DFT results

KBaBi, (11-20) film, about 12 Å thick, with Rb for the outermost K | PBEsol | work function φ 2.55 eV
FePt2 (space group #139), (001) slab, 22.6 Å film | MS-B86bl | work function φ 5.08 eV
Fe5Co3Pd2 (space group P4/mmm), (101) surface, 8.1 Å film | HSE06 | work function φ 4.09 eV
Y4PtZn2Al (space group R-3m), (11-20) surface, 12.4 Å film | LDA | work function φ 3.09 eV
RhIn2 (space group #225), (111) slab, 14.5 Å film | HISS | work function φ 4.04 eV
Ti4VGa5 (space group #123), (110) slab, 5.8 Å film | PBEsol | work function φ 4.17 eV
Y3Pd3Ag2 (space group #193), (10-11) slab, 4.4 Å film | PBEsol | work function φ 3.08 eV
Sc2PdCu2 (space group #127), (100) slab, 13.7 Å film | HSEsol | work function φ 3.10 eV
Hf5N4 (space group #87), (100) slab, 14.2 Å film | BLYP | work function φ 2.01 eV
NbW2S3Te3 (space group #8), atomically thin sheet, 2 layers | HSE06 (remark: doubtful) | work function φ 5.06 eV
trivanadium tetrasulfide (V3S4) (space group #12), (010) slab, 7.9 Å film | LDA (remark: not the ground state) | work function φ 5.09 eV
Ni2AuSn2Sb2 (space group #166), (10-11) slab, 3.7 Å film | SG4 (remark: doubtful) | work function φ 4.35 eV
V4Rh (space group #12), (010) slab, 8.3 Å film | r2SCAN | work function φ 4.54 eV
TiF, O substituting for F in a sheet, 1 in 18 | LDA (remark: doubtful) | work function φ 4.93 eV
LaYBi (space group #129), (100) slab, 4.6 Å film | HISS | work function φ 3.02 eV
Ag2Sn (space group I4/mmm), (100) surface, 9.1 Å film | PBEsol+D3 | work function φ 4.18 eV
VPtSSe3 (space group Cm), sheet, 2 layers | LDA (remark: doubtful) | work function φ 5.13 eV
Ni4Zn (space group #87), (110) slab, 7.8 Å film | PBEsol | work function φ 4.60 eV
Ta2VRu5 (space group #55), (100) slab, 5.3 Å film | BEEF-vdW | work function φ 4.42 eV
IrNiO4, (001)-oriented slab, about 10 Å thick (on the ordered crystal's own axes), with S for the outermost O | PBEsol | work function φ 5.50 eV
Ti2MoAl3, (100)-oriented slab, about 8 Å thick (on the ordered crystal's own axes), with Ga for the outermost Al | HSE06 | work function φ 4.09 eV
CaPtGa2 (space group Cmcm), (010) surface, 15.1 Å film | PBEsol | work function φ 2.87 eV
ordered Ba0.5Sr0.5 (space group #164), (10-10) slab, 11.0 Å film | r2SCAN | work function φ 2.38 eV
Ba2Ag2Sn (space group #15), (010) slab, 6.3 Å film | BLYP+D3 | work function φ 0.91 eV
AgInTiS3 (space group #63), (010) slab, 7.6 Å film | r2SCAN | work function φ 4.39 eV
Rh3Cu (space group R-3m), (11-20) surface, 4.0 Å film | LDA | work function φ 4.53 eV
In6Ga2Bi (space group #12), (010) slab, 4.7 Å film | r2SCAN | work function φ 3.91 eV
CoPd5 (space group #65), (100) slab, 7.6 Å film | LDA | work function φ 5.28 eV
HfNbMnCo (space group #216), (110) slab, 8.7 Å film | r2SCAN+rVV10 | work function φ 4.37 eV
Ni3AsS (space group #26), (010) slab, 12.9 Å film | r2SCAN | work function φ 4.83 eV
ScNiC2, (100) film, about 8 Å thick, with Fe for the outermost Ni | HISS (remark: doubtful) | work function φ 3.67 eV
Ti3Ni2 (space group #123), (110) slab, 8.4 Å film | HSE06 | work function φ 3.97 eV